Simulation summary

With PET-MAD-S 1.6+D3(BJ) (machine-learned potential), we obtain for trigonal YInAlN₃ (space group No. 156) a bulk modulus of 201 GPa.